We ran DFT (r2SCAN) on PdY₂GeSi (C2/m) and found that its mean Bader basin volume (Y) is 16.2 Å³, its mean Bader basin volume (Pd) is 21.9 Å³, its mean Bader basin volume (Ge) is 28.3 Å³ and its mean Bader basin volume (Si) is 19.1 Å³. We ran DFT (r2SCAN) on PdK₂H₄ (I4/mmm) and found that its mean Bader basin volume (K) is 22.8 Å³, its mean Bader basin volume (Pd) is 28.6 Å³ and its mean Bader basin volume (H) is 12.2 Å³. We ran DFT (r2SCAN) on GeOSe (I2₁2₁2₁) and found that its mean Bader basin volume (Ge) is 12.1 Å³, its mean Bader basin volume (O) is 17.0 Å³ and its mean Bader basin volume (Se) is 35.8 Å³. We ran DFT (r2SCAN) on Ru₂ZnO₆ (P321) and found that its mean Bader basin volume (Zn) is 7.9 Å³, its mean Bader basin volume (Ru) is 9.9 Å³ and its mean Bader basin volume (O) is 10.7 Å³. We ran DFT (r2SCAN) on Sc2Ni3Zn (P63/mmc) and found that its mean Bader basin volume (Sc) is 11.1 Å³, its mean Bader basin volume (Ni) is 15.9 Å³ and its mean Bader basin volume (Zn) is 14.7 Å³. We ran r²SCAN+rVV10 on Fr2Pb2O3 (I213) and found that its mean Bader basin volume (Fr) is 40.0 Å³, its mean Bader basin volume (Pb) is 31.0 Å³ and its mean Bader basin volume (O) is 16.4 Å³. We ran DFT (r2SCAN) on KBiHg2F8 (Pmmm) and found that its mean Bader basin volume (K) is 17.0 Å³, its mean Bader basin volume (Bi) is 16.6 Å³, its mean Bader basin volume (Hg) is 18.1 Å³ and its mean Bader basin volume (F) is 13.9 Å³. When C₂H₅NaO₆P₂Zn (P2₁/c) is calculated with r²SCAN+rVV10, the mean Bader basin volume (Na) is 8.6 Å³, the mean Bader basin volume (Zn) is 10.7 Å³, the mean Bader basin volume (H) is 5.5 Å³, the mean Bader basin volume (C) is 10.5 Å³, the mean Bader basin volume (P) is 3.4 Å³ and the mean Bader basin volume (O) is 17.1 Å³. When CuTa₃ (Cmmm) is calculated with DFT (r2SCAN), the mean Bader basin volume (Ta) is 17.1 Å³ and the mean Bader basin volume (Cu) is 14.8 Å³. When Nb5W (Cmmm) is calculated with DFT (r2SCAN), the mean Bader basin volume (Nb) is 16.9 Å³ and the mean Bader basin volume (W) is 20.7 Å³. We ran r²SCAN+rVV10 on Mg2CdSeS2 (Cmc21) and found that its mean Bader basin volume (Mg) is 6.4 Å³, its mean Bader basin volume (Cd) is 20.8 Å³, its mean Bader basin volume (Se) is 38.6 Å³ and its mean Bader basin volume (S) is 37.0 Å³. When Ag₅KF₈ (P1) is calculated with DFT (r2SCAN), the mean Bader basin volume (K) is 19.0 Å³, the mean Bader basin volume (Ag) is 17.2 Å³ and the mean Bader basin volume (F) is 13.4 Å³. When Al₄Mn₅V (P4/mmm) is calculated with DFT (r2SCAN), the mean Bader basin volume (V) is 11.8 Å³, the mean Bader basin volume (Mn) is 15.8 Å³ and the mean Bader basin volume (Al) is 12.3 Å³. When Sn₂Au₆Ge (C2/m) is calculated with DFT (r2SCAN), the mean Bader basin volume (Au) is 22.4 Å³, the mean Bader basin volume (Sn) is 20.0 Å³ and the mean Bader basin volume (Ge) is 15.4 Å³. We ran DFT (r2SCAN) on ZrLuF₇ (P2₁) and found that its mean Bader basin volume (Lu) is 11.2 Å³, its mean Bader basin volume (Zr) is 9.9 Å³ and its mean Bader basin volume (F) is 15.4 Å³. We ran DFT (r2SCAN) on CrFe3Pt12 (P4/mmm) and found that its mean Bader basin volume (Cr) is 9.5 Å³, its mean Bader basin volume (Fe) is 9.5 Å³ and its mean Bader basin volume (Pt) is 16.4 Å³.